Simulation summary

Crystal; Symmetry; Functional; Result
BaGe(BO3)2; R-3; DFT (r2SCAN); calculated smallest valence-to-conduction band separation at the same k-point 5.20 eV
PtTe; R-3m; DFT-PBEsol; "logarithmic average phonon frequency ω_log 9.2 meV; defect-free London length λ_L 38 nm; intrinsic coherence length ξ_0 2085 nm; twice the first moment of the Eliashberg function α²F(ω) 69 meV²"